DFT results

optB88-vdW//r2SCAN+rVV10 run on bare Ru(0001) slab, inhibitor layer of trimethoxy(propyl)silane (bound by Si(nPr)(OMe)3 → SiC6H15O3* + ½ H2), 1.57 nm² periodic slab model (remark: r2SCAN+rVV10 missed its lab check on layers' densities and losses) finished: saturation packing density, limited by available sites or by a loss of over 1.1 eV in energy gain relative to the first molecule = 1.9 molecules per nm²
r2SCAN+rVV10 run on bare W(110) slab, inhibitor layer of bis(dimethylamino)dimethylsilane (bound by SiMe2(NMe2)2 → SiC4H12N* + C2H6N*), 1.48 nm² periodic slab model (remark: this method missed its lab check on layers' densities and losses) finished: saturation packing density, limited by available sites or by a loss of over 1.4 eV in energy gain relative to the first molecule = 1.3 molecules per nm²
r2SCAN+rVV10 run on bare Cu(111), inhibitor layer of pinacolborane (bound by HBpin → BC6H12O2* + ½ H2), 1.48 nm² cell (remark: this method missed its lab check on layers' densities and losses) finished: saturation packing density, limited by available sites or by a loss of over 0.5 eV in energy gain relative to the first molecule = 2.7 molecules per nm²
HSE06-D3(BJ)//r2SCAN+rVV10 run on amorphous SiO2 with 4.1 OH per nm², inhibitor layer of butyltrihydroxysilane (bound by Si(nBu)(OH)3 + H* → SiC4H11O2* + H2O), 1.45 nm² cell (remark: r2SCAN+rVV10 missed its lab check on layers' densities and losses; one patch of a glass that a learned potential made; the slab has a lower form) finished: saturation packing density, limited by available sites or by a loss of over 0.5 eV in energy gain relative to the first molecule = 2.8 molecules per nm²
r2SCAN+rVV10 run on bare Mo(110), inhibitor layer of p-toluidine (bound by toluidine → C7H8N* + ½ H2), 1.54 nm² cell (remark: this method missed its lab check on layers' densities and losses) finished: saturation packing density, limited by available sites or by a loss of over 2.0 eV in energy gain relative to the first molecule = 2.0 molecules per nm²
HSE06-D3(BJ)//r2SCAN+rVV10 run on a-Al₂O₃ slab with 7.2 surface OH per nm², inhibitor layer of FC6H4NH2 (bound by FC6H4NH2 + OH* → C6H5NF* + H2O), 1.11 nm² periodic slab model (remark: r2SCAN+rVV10 missed its lab check on layers' densities and losses; one patch of a glass that a learned potential made; the full layer is unfavourable at 200 °C and 100 Pa; the slab has a lower form) finished: saturation packing density, limited by available sites or by a loss of over 0.5 eV in energy gain relative to the first molecule = 3.6 molecules per nm²
optB88-vdW//r2SCAN+rVV10 run on a-Si₃N₄ with 4.3 NH₂/nm² and 4.3 NH/nm², inhibitor layer of butanal (bound by butanal → C4H8O*, opening a bond of the surface), 1.16 nm² periodic slab model (remark: r2SCAN+rVV10 missed its lab check on layers' densities and losses; one more molecule would fit; one patch of a glass that a learned potential made; the slab has a lower form; this layer may not form) finished: saturation packing density, limited by available sites or by a loss of over 0.5 eV in energy gain relative to the first molecule = 1.7 molecules per nm²
optB88-vdW//r2SCAN+rVV10 run on a-HfO₂ (F coverage: 6.7 nm⁻²), inhibitor layer of (dimethylamino)trimethylsilane (bound by SiMe3(NMe2) + F* → C2H6N* + SiC3H9F), 1.19 nm² periodic slab model (remark: r2SCAN+rVV10 missed its lab check on layers' densities and losses; another form might fill its gaps; one patch of a glass that a learned potential made; the slab has a lower form; this layer may not form) finished: saturation packing density, limited by available sites or by a loss of over 0.8 eV in energy gain relative to the first molecule = 3.3 molecules per nm²
r2SCAN+rVV10 run on bare TiN(100) slab, inhibitor layer of 3-hexyne (bound by hexyne → C6H9* + ½ H2), 1.78 nm² periodic slab model (remark: this method missed its lab check on layers' densities and losses; its electronic state is in doubt) finished: saturation packing density, limited by available sites or by a loss of over 0.5 eV in energy gain relative to the first molecule = 2.8 molecules per nm²